Q: What does r²SCAN+rVV10 give for calcite-type NiCO3?
A: The magnetic moment is 0.00 μB per atom.